Simulation summary

the aqueous reaction of HCl with the In-silicate model cluster [In(OH)3-OSi(OH)3]⁻ to break the In-O bond (microsolvated by 3 additional H2O, c(preassociated etchant) = 1 mol/L, entering ligand first adds to the metal center) was studied in ωB97M-V/SMD//B3LYP-D4 (remark: this method missed its lab check; the change with temperature is unreliable; the metal has fewer neighbors than in many solids, so may react far more easily than its film; the metal may hold too few waters; ωB97M-V's barriers on metals are below measured ones; forms with a further bridge, which can be much lower, were left out), where its effective activation Gibbs energy at 80 °C (maximum rise above the lowest preceding minimum, reactants included) equals 37.0 kJ/mol and its log₁₀(k_TST/s⁻¹) per bond (80 °C, [preassociated etchant] = 1 M) equals 7.4.